Task: estimate the transition-state theory on ωB97M-V//r2SCAN+rVV10 result for dicarbonyl(methylcyclopentadienyl)(nitrosyl)molybdenum adsorbed on a-SiO2 (4.1 OH/nm²) (supercell area 1.45 nm², p_gas = 10 Pa) (remark: not checked against measurements; one patch of a glass that a learned potential made; the slab has a lower form).
Answer: log10 of the equilibrium fractional coverage by the intact molecule, ignoring reactions (250 °C) -3.1

Task: estimate the transition-state theory on rev-vdW-DF2//r2SCAN+rVV10 result for Mo(C6H6)2 adsorbed on a full inhibitor layer of aniline (bound by aniline + OH* → C6H6N* + H2O; 4.5 per nm²) on a-Al2O3 (7.2 OH/nm²) (supercell area 1.11 nm², p_gas = 10 Pa) (remark: not checked against measurements; a structure isn't fully relaxed; one patch of a glass that a learned potential made; the slab has a lower form; with estimated vibrations).
Answer: log10 of the equilibrium fractional coverage by the intact molecule, ignoring reactions (250 °C) -8.6

Task: estimate the transition-state theory on optB88-vdW//r2SCAN+rVV10 result for HfCl4 adsorbed on a full inhibitor layer of methanethiol (bound by MeSH → CH3S* + ½ H2; 6.3 per nm²), less one molecule per cell, on bare ruthenium(0001) (supercell area 1.57 nm², p_gas = 10 Pa) (remark: not checked against measurements; with estimated vibrations).
Answer: log10 of the equilibrium fractional coverage by the intact molecule, ignoring reactions (250 °C) -0.1

Q: What does transition-state theory on rev-vdW-DF2//r2SCAN+rVV10 give for tricarbonyl(trimethylenemethane)ruthenium adsorbed on a full inhibitor layer of aniline (bound by aniline + OH* → C6H6N* + H2O; 4.2 per nm²), less one molecule per cell, on a-HfO2 (6.7 OH/nm²) (supercell area 1.19 nm², p_gas = 10 Pa) (remark: not checked against measurements; one patch of a glass that a learned potential made; with estimated vibrations)?
A: The log10 of the equilibrium fractional coverage by the intact molecule, ignoring reactions (250 °C) is -11.5.

Q: What does transition-state theory on HSE06-D3(BJ)//r2SCAN+rVV10 give for tricarbonyl(1,3-cyclohexadiene)ruthenium adsorbed on a full inhibitor layer of acetic acid (bound by AcOH + NH2* → C2H3O2* + NH3; 4.3 per nm²), less one molecule per cell, on amorphous Si3N4 with 4.3 NH2 and 4.3 NH per nm² (1.16 nm² cell, gas at 10 Pa) (remark: not checked against measurements; one patch of a glass that a learned potential made; the slab has a lower form; with estimated vibrations)?
A: The log10 of the equilibrium fractional coverage by the intact molecule, ignoring reactions (250 °C) is -7.7.

Q: What does transition-state theory on optB88-vdW//r2SCAN+rVV10 give for (1-ethyl-1,4-cyclohexadiene)(ethylbenzene)ruthenium adsorbed on a full inhibitor layer of butylphosphonic acid (bound by BuPO3H2 → PC4H10O3* + ½ H2; 5.6 per nm²) on pristine (100) surface of TiN (supercell area 1.78 nm², p_gas = 10 Pa) (remark: not checked against measurements; its electronic state is in doubt; with estimated vibrations)?
A: The log10 of the equilibrium fractional coverage by the intact molecule, ignoring reactions (250 °C) is -9.3.

Task: estimate the transition-state theory on optB88-vdW//r2SCAN+rVV10 result for tetrakis(dimethylamido)hafnium adsorbed on a full inhibitor layer of HCOOH (bound by HCOOH → CHO2* + ½ H2; 7.4 per nm²) on bare tungsten(110) (supercell area 1.48 nm², p_gas = 10 Pa) (remark: not checked against measurements; with estimated vibrations).
Answer: log10 of the equilibrium fractional coverage by the intact molecule, ignoring reactions (250 °C) -6.5

Task: estimate the transition-state theory on optB88-vdW//r2SCAN+rVV10 result for bis(ethylcyclopentadienyl)ruthenium adsorbed on a full inhibitor layer of bis(dimethylamino)dimethylsilane (bound by SiMe2(NMe2)2 → SiC6H17N2* + ½ H2; 2.0 per nm²), less one molecule per cell, on bare Mo(110) (1.54 nm² cell, gas at 10 Pa) (remark: not checked against measurements; with estimated vibrations).
Answer: log10 of the equilibrium fractional coverage by the intact molecule, ignoring reactions (250 °C) 0.0

Task: estimate the transition-state theory on rev-vdW-DF2//r2SCAN+rVV10 result for tricarbonyl(trimethylenemethane)ruthenium adsorbed on a full inhibitor layer of butanethiol (bound by BuSH → C4H9S* + ½ H2; 6.1 per nm²), less one molecule per cell, on bare Co(0001) (1.47 nm² cell, gas at 10 Pa) (remark: not checked against measurements; with estimated vibrations).
Answer: log10 of the equilibrium fractional coverage by the intact molecule, ignoring reactions (250 °C) -12.0